Simulation summary

WMoN2 (Cc, No. 9) by r²SCAN → lattice parameter along the a axis 5.740 angstrom, b 10.04 angstrom, unit-cell edge length c 5.658 angstrom, ρ 12.54 g/cm³, average nearest-neighbor distance ⟨d_NN⟩ 2.155 angstrom, β (conventional cell) 90.01 degrees
tetragonal SrZrO3 by GGA-PBEsol → lattice parameter along the a axis 5.744 angstrom, unit-cell edge length c 8.332 angstrom, ρ 5.481 g/cm³, average nearest-neighbor distance ⟨d_NN⟩ 2.187 angstrom [observed: a = 5.85, c = 8.295 Å (tetragonal, high-temperature form, above 900 C), density 5.3 g/cm³ (tetragonal perovskite, 1173 K, theoretical density)]